First-principles data

Formula  Symmetry  System  Theory  Remark  net magnetization [μB/atom]
TiCo2Se3  #11  2D form, 1 layer  GAM  -  0.60
(100) SrMn2C2 surface  #139  5.3 Å film  optB88-vdW  -  0.56
Ce2CuO4  #139  -  DFT-PBEsol  -  0.19
Ti4IrCo  P4/mmm  (101) surface, 11.5 Å film  r²SCAN+rVV10  -  0.16
GdSbO4  #13  -  HISS  -  1.17
(010) MnFe2Co3 surface  #65  8.0 Å film  hybrid DFT (HSE06)  -  2.57
(110) L21 CrCo2Ge surface  -  8.0 Å film  WC  -  0.69
Fe2Co4Pd3Pt3  #8  -  DFT-PBEsol  -  1.22
Cr2Cu2SbS6  C2/m  -  r²SCAN+rVV10  -  0.45
(010) MnCr2TeO8 surface  #65  9.6 Å film  hybrid DFT (HSE06)  not the ground state  0.75
Cs2NaTiBr6  #225  -  hybrid DFT (HSE06)  -  0.10
(101) MnRh5In4 surface  #123  6.2 Å film  hybrid DFT (HSE06)  -  0.49
MnFeAl2  I-4m2  (100) surface, 5.4 Å film  TASK  -  1.56
Fe4CoNi2  #42  -  DFT-PBEsol  -  1.80
(11-20) PtPdNi2 surface  #166  5.3 Å film  DFT (r2SCAN)  -  0.68
(100) potassium manganese trichloride surface  #127  3.4 Å film  BEEF-vdW  not the ground state  1.00
VTeSe4  #12  2D form, 3 layers  r²SCAN+D3(BJ)  -  0.18
Sr2CuFeO3S  #129  -  DFT (r2SCAN)  doubtful: a reported test of magnetic order or of stability may not show what is said of it  0.60
(10-10) MnCuGa surface  #189  8.1 Å film  DFT-PBEsol  -  1.08
CeCoGe  #129  -  DFT (r2SCAN)  -  0.45
(100) TaCoNi surface  #107  6.2 Å film  DFT (r2SCAN)  -  0.24
(110) CoNiGeSi surface  #25  6.7 Å film  DFT-PBEsol  -  0.02
RuCo4Al5  -  film with its surfaces parallel to the (101) planes, about 11 Å thick ({510} on the underlying cubic axes), with Ge for the outermost Al  DFT (r2SCAN)  -  0.28
FeCo4Pt  -  (10-10) film, about 10 Å thick, with Ni for the outermost Co  hybrid DFT (HSE06)  -  1.64